hybrid DFT (HSE06) gives LiMnCl6 [C2/m] (on the lattice of LiTcCl6) a magnetic moment of 0.25 μB per atom.